First-principles data

Within PBEsol, Bi1 Ga1 Sb1 Ti3 Zr3 in P-6, no. 174 is found to have a density of states within about 0.4 eV of the Fermi energy of 0.602 states/eV per atom and a mixing enthalpy with respect to P-62m Zr3Ti3GaSb2 and P-62m Zr3Ti3GaBi2 of 1.614 meV per atom.